{"compound": "PtNi2", "space_group": "P2/m", "system": "+1.5% biaxial strain in the (001) plane", "method": "PBEsol", "lattice constant a [Å]": 4.464, "lattice constant b [Å]": 2.675, "lattice constant c [Å]": 6.208, "density [g/cm³]": 14.01, "mean distance to the nearest neighbour [Å]": 2.514, "shortest distance from Ni to its first shell of neighbours [Å]": 2.503}